First-principles data

Calculations on Ge1 O8 Si2 Sn1 (Pmmm, no. 47) with PBE yield an a of 2.886 Å, a unit-cell parameter b of 6.297 Å, a c-axis lattice parameter of 6.374 Å, a volumetric mass density of 5.383 g/cm3, a mean nearest-neighbour distance of 1.847 Å and a min. Si–1NN distance of 1.759 Å. With GFN1-xTB (tight binding), we obtain for h-BN (under uniaxial strain of +1% in the [11̄00] direction) (remark: doubtful) a directionally averaged hole effective mass (harmonic mean) of 1.260 m0. Calculations on ilmenite-type NaNbO₃ with LDA (remark: doubtful) yield an electron band mass of 2.15 m0. Calculations on CuGaPCl (I212121) (-1.5% biaxial strain in the (001) plane) with PBE yield a first-shell P bond distance (max.) of 2.294 Å and an out-of-plane strain ε_⊥ for the (001) orientation of 0.911 %. Calculations on Ag1 Br5 Li4 (R3̄m, no. 166) (constrained to the Li₄AgCl₅ lattice) with r2SCAN yield a calculated energy gap of 4.08 eV. Calculations on ordered In₀.₂₅Al₀.₇₅N (Cm, no. 8) (under uniaxial strain of +1.5% in the [010] direction) with HSE06@PBE yield a calculated energy gap of 3.54 eV. Calculations on O3 Sn2 Zn1 (C2/m, no. 12) with SevenNet-l3i5 (machine-learned potential) yield an enthalpy of formation of -1.22 eV/atom. Calculations on Al4 As2 P1 Sb1 (Pmm2, no. 25) with HSE06@PBE yield a calculated lowest direct bandgap of 1.622 eV. With vdW-DF2, we obtain for Cl2 Fe1 (R3̄m, no. 166) (under biaxial strain of +0.75% in the (0001) plane) an electronic density of states near the Fermi level (within about 0.2 eV) of 1.145 states/eV per atom, an average v_F of 1.018 10⁵ m/s, a spin polarization P close to the Fermi level of -100 % and a largest local magnetic moment (spin contribution) of 3.567 Bohr magnetons. In experiments on unstrained Cl2 Fe1 (hexagonal, R-3m), the ordered moment is 4.4 μB (for Fe, neutron diffraction). With PET-OMAD-S (machine-learned potential), we obtain for Sn2PbSi (R3m) a minimum optical phonon frequency ω_min at the Γ point (imaginary modes negative) of 29.49 cm^-1. With r2SCAN, we obtain for a sheet of Hf2 Se6 Ti1 (uniaxial strain ε_xx = +1%, x ∥ shortest lattice vector) an E(ε) − E(0) of 0.797 meV per atom and a uniaxial stress (tension positive) of 0.712 N/m. With PET-OMat-S (machine-learned potential), we obtain for K2 Nb1 O6 Ta1 (P4mm, no. 99) an atomic volume of 13.4 Å3/atom. With PBEsol, we obtain for Mg7 Pb1 Se6 Te2 (Amm2, no. 38) (under uniaxial strain of -1.2% in the [001] direction) a calculated lowest direct bandgap of 1.953 eV. Calculations on ordered W₀.₂₅Mo₀.₇₅O₃ (Pm, no. 6) (+2% [100] uniaxial strain, lateral dimensions fixed) with HSE06 yield a calculated lowest direct bandgap of 3.924 eV. With HSE06, we obtain for B5 Ga3 N6 P2 (P3m1, no. 156) a calculated lowest direct bandgap of 0.380 eV. With WC, we obtain for Pt1 Si2 Ti1 (P2₁/m, no. 11) an atomic volume of 15.5 Å3/atom. Calculations on ordered Mg₀.₆Cd₀.₄O (I4/mmm, no. 139) (under biaxial strain of +2.4% in the (100) plane) with vdW-DF-cx yield an E(ε) − E(0) of 11.28 meV per atom and an average in-plane stress (tensile positive) of 6.399 GPa. With r2SCAN+D3(BJ), we obtain for Al1 Ga4 In3 Te8 (P3m1, no. 156) an electron band mass of 0.31 m0. Calculations on L10 NiCu with LDA yield a minimum optical phonon frequency ω_min at the Γ point (imaginary modes negative) of 199.5 cm^-1. With WC, we obtain for ordered Ge₁.₅Sn₁.₅N₄ (Pm, no. 6) an atomic volume of 14.4 Å3/atom. With LDA, we obtain for α-SeBr (pressurized to 4 GPa) an electron band mass of 0.27 m0. Calculations on Pb4 S1 Se2 Te1 (Cm, no. 8) with PBEsol (remark: doubtful) yield a directionally averaged hole effective mass (harmonic mean) of 0.106 m0. With r2SCAN+D3(BJ), we obtain for In2TeSe (P3m1) an enthalpy of formation of -0.54 eV/atom. Calculations on Al2 Li1 Ni1 (Fm3̄m, no. 225) (pressurized to 4 GPa) with MACE-MPA-0 (machine-learned potential) (remark: without LO-TO splitting) yield a highest-frequency Γ mode without LO–TO splitting of 505 cm^-1.